## Cr2RhIr (Cmmm)
r2SCAN meta-GGA results
largest on-site spin moment (sphere-integrated): 2.79 Bohr magnetons
stabilization energy of the best altermagnetic state over the best competing magnetic state: -80 meV per magnetic atom

## tetragonal CoPd9Zn2 (P4/mmm)
r2SCAN meta-GGA results
largest on-site spin moment (sphere-integrated): 2.30 Bohr magnetons

## monoclinic Y3CoRh (P21/m)
r2SCAN meta-GGA results
largest on-site spin moment (sphere-integrated): 1.36 Bohr magnetons

## Ti2Nb (I4/mmm)
r2SCAN meta-GGA results
largest on-site spin moment (sphere-integrated): 0.88 Bohr magnetons

## tetragonal ScCrPd4Ga2 (P4/mmm)
r2SCAN meta-GGA results
largest on-site spin moment (sphere-integrated): 3.46 Bohr magnetons

## Zr2Fe3Ga (P63/mmc)
r2SCAN meta-GGA results
largest on-site spin moment (sphere-integrated): 2.45 Bohr magnetons
stabilization energy of the best altermagnetic state over the best competing magnetic state: -312 meV per magnetic atom

## rhombohedral CuFe2S4 (R3m)
r2SCAN meta-GGA results
largest on-site spin moment (sphere-integrated): 1.79 Bohr magnetons

## monoclinic BaCoNbO5 (C2/c)
r2SCAN+U results
largest on-site spin moment (sphere-integrated): 2.84 Bohr magnetons

## Ce7FeBr12 (R-3)
r2SCAN+rVV10 results
largest on-site spin moment (sphere-integrated): 1.43 Bohr magnetons

## orthorhombic CaMn2O4 (Fddd)
r2SCAN+U results
largest on-site spin moment (sphere-integrated): 3.30 Bohr magnetons
average spin splitting in the highest 1 eV of occupied states: 0.088 eV
average spin splitting within 1 eV above the conduction band minimum: 0.028 eV
stabilization energy of the best altermagnetic state over the best competing magnetic state: 2.3 meV per magnetic atom
measured: CaMn2O4 (orthorhombic, Pbcm): ordered moment 3.6 μB (for Mn, 4.2 K)

## orthorhombic SrMg2ReN4 (Pmn21)
r2SCAN meta-GGA results
largest on-site spin moment (sphere-integrated): 0.34 Bohr magnetons
stabilization energy of the best altermagnetic state over the best competing magnetic state: -21 meV per magnetic atom

## monoclinic KAm2NbO6 (C2/m)
r2SCAN meta-GGA results
largest on-site spin moment (sphere-integrated): 5.43 Bohr magnetons

## tetragonal EuPb (P4/mmm)
r2SCAN meta-GGA results
largest on-site spin moment (sphere-integrated): 6.97 Bohr magnetons

## CuV3(PO4)6 (R3)
r2SCAN meta-GGA results
largest on-site spin moment (sphere-integrated): 1.13 Bohr magnetons

## tetragonal VPd3Pt4 (I4/mmm)
r2SCAN meta-GGA results
largest on-site spin moment (sphere-integrated): 1.06 Bohr magnetons

## CrHf3Se6 (R-3)
r2SCAN meta-GGA results
largest on-site spin moment (sphere-integrated): 3.73 Bohr magnetons

## trigonal PdSb2O6 (P-31m)
r2SCAN meta-GGA results
largest on-site spin moment (sphere-integrated): 1.37 Bohr magnetons

## V2Cr2Al (R-3m)
r2SCAN meta-GGA results
largest on-site spin moment (sphere-integrated): 2.05 Bohr magnetons

## monoclinic MnZrF6·5H2O (C2)
r2SCAN+U+rVV10 results
largest on-site spin moment (sphere-integrated): 4.25 Bohr magnetons
average spin splitting in the highest 1 eV of occupied states: 0.001 eV
average spin splitting within 1 eV above the conduction band minimum: 0.001 eV

## Ti2W (P-3m1)
r2SCAN meta-GGA results
largest on-site spin moment (sphere-integrated): 0.44 Bohr magnetons

## monoclinic K2CoI4 (P21/m)
r2SCAN+U+rVV10 results
largest on-site spin moment (sphere-integrated): 2.58 Bohr magnetons

## monoclinic Cu2Al6O5(BO3)4 (Cm)
r2SCAN+U results
largest on-site spin moment (sphere-integrated): 0.72 Bohr magnetons

## tetragonal CrSbO4 (I-4m2)
r2SCAN+U results
largest on-site spin moment (sphere-integrated): 2.45 Bohr magnetons

## orthorhombic GdPdAl (Pnma)
r2SCAN meta-GGA results
largest on-site spin moment (sphere-integrated): 7.11 Bohr magnetons
stabilization energy of the best altermagnetic state over the best competing magnetic state: -11 meV per magnetic atom